Simulation summary

We ran r2SCAN on r2SCAN+rVV10 geometries on a substrate-free Hf0.5Zr0.5O2 film 6 cation layers thick, cut parallel to the (-111) plane of the monoclinic P21/c crystal (planes alternating Hf and Zr, unpassivated, 2 Lu substituting Hf plus 1 O vacancy per 44 Å² surface cell, dopants mid-film) (remark: not checked against measurements) and found that its solution energy (taking up bixbyite Lu2O3 and giving off monoclinic HfO2) is 0.709 eV per Lu and its magnitude of the change on doping in the vacuum-level step is 0.02 eV. We ran LDA on r2SCAN+rVV10 geometries on a freestanding (001)-oriented ZrO2 thin film 6 cation layers thick, cut from the ferroelectric orthorhombic Pca2_1 phase (polar axis [001], 1×2 slab with 2 OH⁻ added to the positively poled face and 2 H⁺ to the negatively poled face, 2 Zr replaced by Lu and 1 O removed per 53 Å² cell, Lu in the outermost cation layer of the negatively poled face) (remark: not checked against measurements) and found that its solution energy (taking up bixbyite Lu2O3 and giving off monoclinic ZrO2) is -0.209 eV per Lu. When a free-standing (110)-cut membrane of rutile-structured TiO2 (P42/mnm) comprising 6 cationic layers (2×1 cell, bare faces, 2 lutetium in place of titanium and 1 oxygen vacancy per 38 Å² cell, dopants in the middle layers) is calculated with r2SCAN+rVV10 (remark: not checked against measurements), the solution energy (taking up bixbyite Lu2O3 and giving off rutile TiO2) is 1.226 eV per Lu and the magnitude of the change on doping in the vacuum-level step is 0.90 eV.